First-principles data

We ran ωB97M-V without VV10//ωB97X-D3(BJ) on gaseous RhCp(thf) (name: (cyclopentadienyl)(tetrahydrofuran)rhodium) and found that its magnitude of the dipole moment is 4.42 D.